Calculated properties

formula  symmetry  case  theory  remark  result  experiment
NiCd3O4  Pmmm  -  MS-PBEl  -  max. atomic spin moment m$_{s}$ 1.630 μB  -
orthorhombic CuGeO3  Pmma  -1.5% uniaxial strain along [010], other dimensions held  HSE06+D3(BJ)  not the ground state  max. atomic spin moment m$_{s}$ 0.775 μB; strain energy 2.991 meV per atom; uniaxial tensile stress (negative in compression) -5.492 GPa  -
rhombohedral CsAg₂CeCl₆  R3  -  HSE  -  max. atomic spin moment m$_{s}$ 0.985 μB  -
CuFr$_{2}$I$_{6}$Mo  #225  -  B1WC  not the ground state  max. atomic spin moment m$_{s}$ 2.519 μB  -
MnTe  #36  +2.4% equibiaxial strain in (100)  DFT-LDA  -  max. atomic spin moment m$_{s}$ 4.503 μB  unstrained MnTe (NiAs type, P63/mmc): ordered moment 5 μB (for Mn)
BaF$_{6}$NiZn  #149  -  r²SCAN  -  max. atomic spin moment m$_{s}$ 1.757 μB  -
CoCu$_{2}$S$_{4}$Si  #7  -  HSE  not the ground state  max. atomic spin moment m$_{s}$ 2.555 μB  -
S$_{8}$TaV$_{2}$W  #25  +0.8% equibiaxial strain in (010)  HSEsol  -  max. atomic spin moment m$_{s}$ 1.440 μB  -
AgCuAsO4  I-4  -  SCAN0  -  max. atomic spin moment m$_{s}$ 0.822 μB  -
Hg2MnZnS2Se2  P1  +3% biaxial strain in the (001) plane, other dimensions held  HSE  -  max. atomic spin moment m$_{s}$ 4.500 μB  -
GdO$_{4}$V  #125  -2% strain applied along the [110] axis  MGGAC  -  max. atomic spin moment m$_{s}$ 6.788 μB  -
CaCr$_{4}$MnSe$_{8}$  #216  -1% strain applied along the [111] axis  HISS  -  max. atomic spin moment m$_{s}$ 4.602 μB; strain energy 0.554 meV per atom; uniaxial tensile stress (negative in compression) -0.763 GPa  -